WC run on full-Heusler AlCo2Cr finished: electronic DOS in a window of about ±0.2 eV centered on the Fermi energy = 0.956 states/eV per atom, mean Fermi velocity ⟨v_F⟩ = 1.279 10⁵ m/s, spin polarisation near the Fermi level = 99.24 %, maximum local spin moment = 1.493 Bohr magnetons
PBEsol run on CHfNZr (#160), (11-20) face, 9.7 Å film finished: electronic DOS in a window of about ±0.2 eV centered on the Fermi energy = 0.379 states/eV per atom
LDA run on PdS4Se2Ta2 (#12), 2D form, 2 layers finished: electronic DOS in a window of about ±0.2 eV centered on the Fermi energy = 0.161 states/eV per atom
PBE+D3(BJ) run on Janus PtSSe (P3m1) (remark: doubtful) finished: electronic DOS in a window of about ±0.2 eV centered on the Fermi energy = 0.162 states/eV per atom
rev-vdW-DF2 run on Ge4Pt (#125), (101) face, 7.6 Å film finished: electronic DOS in a window of about ±0.2 eV centered on the Fermi energy = 0.324 states/eV per atom
PBEsol run on RuCoZnGe (F-43m), (110) surface, 8.2 Å film finished: electronic DOS in a window of about ±0.2 eV centered on the Fermi energy = 0.924 states/eV per atom
rev-vdW-DF2 run on Se8TiWZr2 (#10), 2D form, 1 layer finished: electronic DOS in a window of about ±0.2 eV centered on the Fermi energy = 0.553 states/eV per atom
PBEsol run on B33 HfNi, (001) face, 6.0 Å film finished: electronic DOS in a window of about ±0.2 eV centered on the Fermi energy = 1.029 states/eV per atom
r²SCAN+SOC run on CHf2N (#164), (10-10) face, 8.2 Å film finished: electronic DOS in a window of about ±0.2 eV centered on the Fermi energy = 0.529 states/eV per atom
PW91 run on BFeNi (#46) finished: electronic DOS in a window of about ±0.2 eV centered on the Fermi energy = 0.803 states/eV per atom, spin polarisation near the Fermi level = -33.31 %, maximum local spin moment = 1.729 Bohr magnetons
r²SCAN run on fluorite-type NiSi2, (110) face, 9.6 Å film finished: electronic DOS in a window of about ±0.2 eV centered on the Fermi energy = 0.282 states/eV per atom
revPBE run on Fe2PdPt (#47), (110) face, 6.5 Å film finished: electronic DOS in a window of about ±0.2 eV centered on the Fermi energy = 0.842 states/eV per atom, spin polarisation near the Fermi level = -67.36 %, maximum local spin moment = 3.041 Bohr magnetons